compound; symmetry; system; theory; lowest optical phonon at the zone centre (negative if imaginary) [cm⁻¹]
Hg2SeTe; R3m; at 3 GPa; Stillinger-Weber (force field); 40.99
CdZn3S3Se; Pm, no. 6; -; Stillinger-Weber (force field); 84.92
HgCdO2; R3m; on the lattice of HgZnO2; PBEsol; -67.58
MgCdCl4; -; isolated sheet, +1% uniaxial strain in its plane, at right angles to a shortest lattice vector; PBEsol; 69.84
Ca4PI5; I4/mmm, no. 139; -; PET-OMAD-S+D3(BJ) (machine-learned potential); 13.66
YSc4InN6; Cm, no. 8; -; PET-OMat-S (machine-learned potential); 116.1
BN; -; isolated sheet; PBE; 804.1
YTaO4; P-4m2; -; PET-OMat-S (machine-learned potential); -160.5